Computed values

Crystal  System  Theory  Remark  Result
clean GaAs(001)-β2(2×4)  reaction CCl4(g) → CCl3* + Cl* (dissociative adsorption; CCl3 goes to the As atom and Cl to the Ga atom) at a threefold atom at the trench's edge and the dimer atom that it bears (bare Ga and bare As), 2.55 nm² cell  r2SCAN+rVV10  this method missed its lab check on barriers; a carrier lies partly on the slab's underside; a spin crossing wasn't calculated; a structure isn't fully relaxed; its electronic state is in doubt; the path was followed in a higher electronic state  activation barrier from the adsorbed state 0.32 eV; relative energy of the transition state (zero = separated reactants) -0.20 eV; activation energy of the reverse reaction 2.08 eV; overall kinetic barrier (largest cumulative energy climb between any state and a later one) 0.32 eV
ScF3(100) slab at its fivefold-coordinated site  ligand transfer F* + GeCl4 → Cl* + GeFCl3, which hands Cl to a top Sc atom (originally bonded to 5 F), simulation cell with a 1.62 nm² cross-section parallel to the surface  RPBE//r2SCAN+rVV10  r2SCAN+rVV10 missed its lab check on barriers  intrinsic activation energy (relative to the adsorbed reactant) 0.05 eV; apparent activation barrier relative to the separated reactants 0.93 eV; reverse activation barrier relative to the adsorbed products 0.25 eV; highest overall barrier between any state and a later state, with the desorption step counted 0.93 eV
Ge(111) terminated with one H per outermost Ge atom  etch step (*Ge)GeBr3 + Br(g) → *Ge• + GeBr4(g) (Br• breaking the last Ge-Ge back bond; once the site has reacted with 2 HBr), simulation cell with a 1.25 nm² cross-section parallel to the surface  r2SCAN+rVV10  this method missed its lab check on barriers; a barrierless path may exist; its electronic state is in doubt; semilocal DFT tends to lower or remove radicals' barriers  intrinsic activation energy (relative to the adsorbed reactant) 0.48 eV; reverse activation barrier relative to the adsorbed products 1.99 eV; highest overall barrier between any state and a later state, with the desorption step counted 0.48 eV
(0001) face of β-Si3N4 bearing 6.0 NH2 and 6.0 NH per 100 Å²  reaction N-Si(SiCl3)(NH2)2* + NH3 → N-Si(NH2)3* + SiHCl3 (co-reactant's ligand exchange; following N-H* + Si2Cl6 → N-Si(SiCl3)Cl2* + HCl and then N-Si(SiCl3)Cl2* + NH3 → N-Si(SiCl3)Cl(NH2)* + HCl and then N-Si(SiCl3)Cl(NH2)* + NH3 → N-Si(SiCl3)(NH2)2* + HCl; the grafted Si is bonded to one NH of the surface; SiCl3 = trichlorosilyl), calculated in a cell of 1.50 square nanometers  HSE06-D3(BJ)//r2SCAN+rVV10  r2SCAN+rVV10 missed its lab check on barriers  E_a (from the adsorbed state) 0.69 eV; transition state energy E_TS referenced to the non-interacting reactants 0.26 eV; activation barrier for the reverse reaction, starting from the adsorbed products 1.13 eV; overall barrier height including desorption, max(E_j − E_i) over all states i and later states j 0.72 eV
Si(110), with one H on each top Si atom  etch step (*Si)(*SiH)2Si(CH3) + HCl(g) → (*Si)(*SiH)SiCl(CH3) + *SiH2 (HCl breaking the Si-Si chain bond), 1.25 nm² cell  HSE06-D3(BJ)//r2SCAN+rVV10  r2SCAN+rVV10 missed its lab check on barriers  energy barrier from the adsorbed reactants to the transition state 1.94 eV; transition state energy E_TS referenced to the free reactants 1.74 eV; reverse barrier height 0.42 eV; E_a,overall (largest value of later-state energy minus earlier-state energy) 1.94 eV
hydroxylated anatase TiO2(001), OH_t density = 4.7 nm⁻² (t = terminal)  reaction O-H* + (O)2Ti(NMe2)2* → (O)3Ti(NMe2)* + HNMe2 (later ligand exchange; following O-H* + Ti(NMe2)4 → O-Ti(NMe2)3* + HNMe2 and then O-H* + O-Ti(NMe2)3* → (O)2Ti(NMe2)2* + HNMe2; the grafted Ti is bonded to two O of the surface), cell cross-section 1.28 nm² parallel to the surface  ωB97M-V//r2SCAN+rVV10  r2SCAN+rVV10 missed its lab check on barriers; a lower path may exist; the proton has already passed before the step; the starting fragment isn't quite the equation's  energy barrier measured from an intermediate 0.57 eV
α-cristobalite SiO2(101) with 4.9 F per nm²  etch step (*O)2SiF2 + F(g) → (*O)SiF3 + *O• (F• breaking the Si-O back bond, from the Si side; once the site has reacted with 1 HF), 1.63 nm² cell  RPBE//r2SCAN+rVV10  r2SCAN+rVV10 missed its lab check on barriers; a barrierless path may exist; semilocal DFT tends to lower or remove radicals' barriers  intrinsic activation energy (relative to the adsorbed reactant) 0.01 eV; activation energy of the reverse reaction 0.49 eV; overall barrier height, max(E_j − E_i) for state j after state i 0.01 eV
CaMgSi2O6 with an amorphous structure  reaction Si-O + NH3 → Si-NH2 + H-O of one molecule with one Si-O bond, for the bond with the lowest-energy transition state found  rev-vdW-DF2 on r2SCAN+rVV10 geometries  barely checked against measurements; a learned potential made the glass; probably about 0.2 eV too low, to judge by coupled cluster on molecules; the search is unsure in glasses with a metal; includes the molecule's move from another atom, where it may react more easily  barrier height from the molecule's lowest-energy configuration adjacent to the bond 0.47 eV
hydroxylated monoclinic-phase ZrO2 (-111), bridging OH site density 4.5 per nm²  reaction O-Zr(C5H5)(NMe2)2* → O-ZrH(C5H5)(NMe2)* + MeN=CH2 (β-hydride elimination; following O-H* + ZrCp(NMe2)3 → O-Zr(C5H5)(NMe2)2* + HNMe2; the grafted Zr is bonded to two O of the surface), cell cross-section 1.33 nm² parallel to the surface  ωB97M-V//r2SCAN+rVV10  not checked against measurements; a lower path may exist; the saddle may be that of another motion  energy barrier 2.28 eV; E_a,rev (from adsorbed products) 1.37 eV
clean hexagonal La2O3(0001)  etch step SOCl2(g) → Cl (on 2 La) + SOCl (on 1 La and 1 O), with the surface's La-O formed (SOCl2 breaking its S-Cl bond), computational cell spanning 1.20 nm² in the surface plane  RPBE//r2SCAN+rVV10  not checked against measurements; a barrierless path may exist; the path starts from an adduct; the saddle covers only a later part of the step  energy barrier from the adsorbed reactants to the transition state 0.17 eV; transition state energy E_TS referenced to the free reactants 0.19 eV
adsorbate-free Al(111)  reaction SiH2Cl2 → SiH2Cl* + Cl* (dissociative adsorption), cell cross-section 1.10 nm² parallel to the surface  r2SCAN+rVV10  this method missed its lab check on barriers; a higher saddle may lie on the way; a lower path may exist  activation barrier from the adsorbed state 1.08 eV; relative energy of the transition state (zero = separated reactants) 0.37 eV; activation energy of the reverse reaction 1.01 eV; overall kinetic barrier (largest cumulative energy climb between any state and a later one) 1.08 eV
OH/H-terminated Si0.5Ge0.5(100) (OH on Si and H on Ge in each dimer, alternating sides of the row)  etch step (*GeH)(*Si)2Si(OH) + HF(g) + HF(g) → (*Si)2SiF(OH) + *GeH2 + HF(g) (HF breaking the Si-Ge dimer bond, with a second HF as the proton's relay), Si site with initial bond lengths Si–O 1.66 Å, Si–Si 2.35 and 2.36 Å, Si–Ge 2.47 Å, cleavage of the 2.47 Å bond, 1.22 nm² surface cell  RPBE//r2SCAN+rVV10  r2SCAN+rVV10 missed its lab check on barriers; a higher saddle may lie on the way; one random arrangement of the alloy  energy barrier from the adsorbed reactants to the transition state 1.42 eV; transition state energy E_TS referenced to the free reactants 0.75 eV; E_a,rev (from adsorbed products) 1.76 eV
(01-12) InF3 surface  ligand transfer F* + SiCl3(CH3) → Cl* + SiFCl2(CH3), which hands Cl to a top In atom (originally bonded to 6 F), simulation cell with a 1.17 nm² cross-section parallel to the surface  r2SCAN+rVV10  this method missed its lab check on barriers  intrinsic activation energy (relative to the adsorbed reactant) 0.35 eV; apparent activation barrier relative to the separated reactants -0.22 eV; reverse activation barrier relative to the adsorbed products 0.94 eV
hydroxylated MgO(111), with 13.1 bridging OH per nm²  reaction O-H* + Ti(NMe2)4 → O-Ti(NMe2)3* + HNMe2 (first ligand exchange), 0.91 nm² cell  rev-vdW-DF2//r2SCAN+rVV10  r2SCAN+rVV10 missed its lab check on barriers; a higher saddle may lie on the way; crowded by its periodic images  E_a (from the adsorbed state) 0.85 eV; transition state energy E_TS referenced to the non-interacting reactants 0.13 eV; activation barrier for the reverse reaction, starting from the adsorbed products 1.09 eV; overall barrier height including desorption, max(E_j − E_i) over all states i and later states j 0.85 eV
H-terminated diamond(001)-(2×1)  reaction NH2(g) + H* → NH3(g) (abstraction by a radical) at a surface C atom, cell cross-section 1.01 nm² parallel to the surface  HSE06-D3(BJ)//r2SCAN+rVV10  r2SCAN+rVV10 missed its lab check on barriers  activation barrier from the adsorbed state 0.24 eV; relative energy of the transition state (zero = separated reactants) 0.10 eV; E_a,rev (from adsorbed products) 0.55 eV; energetic span δE, max(E_j − E_i) with state j after state i, desorption included 0.24 eV
otherwise H-terminated 3C-SiC(001)-(2×1) surface  reaction SiHCl(g) → SiHCl* (addition to dangling bonds; one Si atom bonds to the bare site) at a bare Si atom, H* on an Si next to the site, 1.52 nm² cell  r2SCAN+rVV10  this method missed its lab check on barriers; no saddle was found  energy barrier measured from the start of the path 0.00 eV
hydrogenated amorphous silicon, with 10% H (modelled as H12Si108)  reaction Si-H + HCl → Si-Cl + H2 of one molecule with one Si-H bond, at one 1.49 Å bond picked for a low transition state, with the attacked Si bonded to H at 1.49, Si at 2.40, Si at 2.44 and Si at 2.47 Å, and the leaving H to 1 Si  rev-vdW-DF2 on r2SCAN+rVV10 geometries  barely checked against measurements; a learned potential made the glass; other bonds change too; probably about 0.2 eV too low, to judge by coupled cluster on molecules; the highest of 2 saddles; a higher saddle may lie on the way  barrier height from the molecule's lowest-energy configuration adjacent to the bond 0.90 eV
(10-14) NiCl2 surface  ligand transfer Cl* + Zn(CH3)2 → CH3* + ZnCl(CH3), which hands CH3 to a top Ni atom (originally bonded to 5 Cl), simulation cell with a 1.44 nm² cross-section parallel to the surface  r2SCAN+rVV10  this method missed its lab check on barriers; a lower path may exist; its electronic state is in doubt; no saddle was found; the product has a lower form  intrinsic activation energy (relative to the adsorbed reactant) 1.98 eV; highest overall barrier between any state and a later state, with the desorption step counted 1.98 eV
monoclinic HfO2(-111), hydroxylated with 2.3 nm⁻² terminal OH, 2.3 nm⁻² bridging OH and 2.3 nm⁻² H2O  reaction O-H* + SiH(NMe2)3 → O-SiH(NMe2)2* + HNMe2 (first ligand exchange), cell cross-section 1.31 nm² parallel to the surface  rev-vdW-DF2//r2SCAN+rVV10  r2SCAN+rVV10 missed its lab check on barriers  activation barrier from the adsorbed state 0.58 eV; relative energy of the transition state (zero = separated reactants) -0.12 eV; E_a,rev (from adsorbed products) 1.22 eV; energetic span δE, max(E_j − E_i) with state j after state i, desorption included 0.58 eV
bare amorphous InGaZnO4  reaction SiH(NMe2)3 → SiH(NMe2)2* + NMe2* (dissociative adsorption), 1.16 nm² cell  r2SCAN+rVV10  this method missed its lab check on barriers; a higher saddle may lie on the way; one patch of a glass that a learned potential made  E_a (from the adsorbed state) 1.25 eV; transition state energy E_TS referenced to the non-interacting reactants -1.61 eV; activation barrier for the reverse reaction 0.14 eV
InN (000-1) face covered with adsorbed hydrogen  reaction In(CH3)3(g) + H* → In(CH3)2* + CH4(g) (exchange with a surface group; the molecule's C atom bonds to the surface group's H atom, and the rest of the molecule stays on the surface) at a surface N atom, H-covered to 0.75 monolayer, 1.30 nm² periodic surface cell  HSE06-D3(BJ)//r2SCAN+rVV10  not checked against measurements  activation barrier from the adsorbed state 1.57 eV; relative energy of the transition state (zero = separated reactants) -0.45 eV; E_a,rev (from adsorbed products) 0.59 eV
otherwise clean InAs(110)  reaction AsH3(g) + Cl* → AsH2* + HCl(g) (exchange with a surface group; the molecule's H atom bonds to the surface group's Cl atom, and the rest of the molecule stays on the surface) at a surface In atom, a neighbouring As bears H, 1.57 nm² cell  HSE06-D3(BJ)//r2SCAN+rVV10  not checked against measurements; no saddle was found  activation barrier from the adsorbed state 1.41 eV
(10-14) MgCl2 surface  ligand transfer Cl* + BBr3 → Br* + BClBr2, which hands Br to a top Mg atom (originally bonded to 5 Cl), simulation cell with a 1.56 nm² cross-section parallel to the surface  ωB97M-V//r2SCAN+rVV10  r2SCAN+rVV10 missed its lab check on barriers; a lower path may exist; the saddle may be that of another motion  intrinsic activation energy (relative to the adsorbed reactant) 1.37 eV; apparent activation barrier relative to the separated reactants 0.62 eV; reverse activation energy from an intermediate 1.30 eV; highest overall barrier between any state and a later state, with the desorption step counted 1.37 eV
fluorinated hexagonal wurtzite (P6_3mc) ZnO(10-10) with 11.9 F/nm²  ligand transfer F* + SiI(CH3)3 → I* + SiF(CH3)3, which hands I to a top Zn atom (originally bonded to 4 F and 1 O), simulation cell with a 1.34 nm² cross-section parallel to the surface  RPBE//r2SCAN+rVV10  r2SCAN+rVV10 missed its lab check on barriers; a higher saddle may lie on the way; the surface is metastable, as it has a lower form  intrinsic activation energy (relative to the adsorbed reactant) 0.36 eV; apparent activation barrier relative to the separated reactants 1.14 eV; reverse activation barrier relative to the adsorbed products 1.85 eV